{"formula": "BaCdTiSe4", "sg": "P21/m", "xc": "vdW-DF", "remark": "doubtful: it includes the strain energy of another functional's geometry", "formation enthalpy [eV per atom]": -1.3}
{"formula": "Ir2RhS8", "sg": "P-1", "xc": "PET-MAD-S 1.6 (machine-learned potential)", "formation enthalpy [eV per atom]": -0.5}
{"formula": "Co2NiW", "sg": "I4/mmm", "xc": "PET-OMat-S (machine-learned potential)", "formation enthalpy [eV per atom]": 0.0}
{"formula": "Ag2F8Sb", "sg": "C2/m", "xc": "r2SCAN+D3(BJ)", "remark": "doubtful: it includes the strain energy of another functional's geometry", "formation enthalpy [eV per atom]": -2.0}
{"formula": "ordered Ir2Si0.75Ge0.25", "sg": "Pm", "xc": "HSE06", "formation enthalpy [eV per atom]": -0.5}
{"formula": "ordered In0.8Al0.1Ga0.1P0.6Sb0.4", "sg": "C2", "xc": "PBEsol", "formation enthalpy [eV per atom]": -0.1}
{"formula": "BaO6SrTaY", "sg": "I-4", "xc": "r²SCAN", "formation enthalpy [eV per atom]": -3.5}
{"formula": "Sc2FePt", "sg": "P4/mmm", "xc": "HSE06", "remark": "doubtful: it includes the strain energy of another functional's geometry", "formation enthalpy [eV per atom]": -0.6}
{"formula": "Ga2Sr5", "sg": "C2/c", "xc": "r²SCAN", "formation enthalpy [eV per atom]": -0.3}
{"formula": "ordered FeGa0.2Al0.8", "sg": "P4/mmm", "xc": "r²SCAN", "remark": "doubtful: it relaxed to a cell whose proportions differ from the given one's by over 8%", "formation enthalpy [eV per atom]": -0.1}
{"formula": "VCo2Ni3", "sg": "Cm", "xc": "r²SCAN", "remark": "doubtful", "formation enthalpy [eV per atom]": -0.1}
{"formula": "ordered Zr0.25Ti0.75Te2", "sg": "R-3m", "xc": "r²SCAN", "remark": "doubtful: it includes the strain energy of another functional's geometry", "formation enthalpy [eV per atom]": -0.9}
{"formula": "Cr2Hf3N5", "sg": "I4/mmm", "xc": "SevenNet-l3i5 (machine-learned potential)", "formation enthalpy [eV per atom]": -1.2}
{"formula": "Ni3Al2", "sg": "Fdd2", "xc": "SOGGA", "remark": "doubtful: it includes the strain energy of another functional's geometry", "formation enthalpy [eV per atom]": -0.5}
{"formula": "Ba3MgSb6Zn5", "sg": "P31m", "xc": "HSE06", "remark": "doubtful: it includes the strain energy of another functional's geometry", "formation enthalpy [eV per atom]": -0.7}
{"formula": "ScFeIrRh", "sg": "F-43m", "xc": "BLYP", "remark": "doubtful: it includes the strain energy of another functional's geometry", "formation enthalpy [eV per atom]": -0.5}
{"formula": "Ag2GaSiSr", "sg": "I4mm", "xc": "vdW-DF2", "remark": "doubtful: it includes the strain energy of another functional's geometry", "formation enthalpy [eV per atom]": -0.2}
{"formula": "Mg2HgZnS4", "sg": "R3m", "xc": "HSE06", "formation enthalpy [eV per atom]": -1.1}
{"formula": "Ge2PtZr2", "sg": "C2/m", "xc": "vdW-DF3-opt2", "formation enthalpy [eV per atom]": -0.9}
{"formula": "AuNi2Zr2", "sg": "P4/mbm", "xc": "PBEsol", "formation enthalpy [eV per atom]": -0.6}
{"formula": "RhTi2", "sg": "I4/mmm", "xc": "OFR2", "remark": "doubtful: it includes the strain energy of another functional's geometry", "formation enthalpy [eV per atom]": -0.6}
{"formula": "Au2InSn", "sg": "Pmmn", "xc": "r²SCAN", "formation enthalpy [eV per atom]": -0.2}
{"formula": "Zr3TiRh4", "sg": "P4/mmm", "xc": "HSE06", "remark": "doubtful: it includes the strain energy of another functional's geometry", "formation enthalpy [eV per atom]": -0.9}
{"formula": "ZrV5Ir2", "sg": "P-4m2", "xc": "MS2", "remark": "doubtful: it includes the strain energy of another functional's geometry", "formation enthalpy [eV per atom]": -0.4}
{"formula": "FOV", "sg": "Pnma", "xc": "PBEsol", "formation enthalpy [eV per atom]": -2.5}
{"formula": "AsNi5", "sg": "C2/m", "xc": "HSE06", "remark": "doubtful: it includes the strain energy of another functional's geometry", "formation enthalpy [eV per atom]": 0.0}
{"formula": "Br6Rb2Re", "sg": "Fm-3m", "xc": "PET-OMat-S (machine-learned potential)", "remark": "not the ground state", "formation enthalpy [eV per atom]": -1.2}
{"formula": "CoNi3B4", "sg": "Cm", "xc": "MACE-MPA-0 (machine-learned potential)", "formation enthalpy [eV per atom]": -0.3}
{"formula": "scheelite-type BaO4W", "sg": "I4_1/a", "xc": "r²SCAN", "formation enthalpy [eV per atom]": -2.9, "lab value": "formation enthalpy -407.7 kcal/mol, or -2.947 eV/atom (298 K)"}
{"formula": "C3Hf2Mo2", "sg": "C2/m", "xc": "HSE06", "remark": "doubtful: it includes the strain energy of another functional's geometry", "formation enthalpy [eV per atom]": -0.6}
{"formula": "cubic La2O3", "xc": "mBEEF", "remark": "doubtful: it includes the strain energy of another functional's geometry", "formation enthalpy [eV per atom]": -3.8, "lab value": "La2O3 (A-type hexagonal, P-3m1): formation enthalpy -3.7181 eV/atom"}
{"formula": "F7HTi4", "sg": "P-43m", "xc": "PBEsol", "formation enthalpy [eV per atom]": -2.4}